DFT results

Crystal; Symmetry; Functional; Result
CuAg2Sn4; C2/m; r²SCAN; Debye temperature ΘD from the average sound velocity 190.9 K
Cu4Zn3; Immm, no. 71; HSE; ΔEf -0.10 eV/atom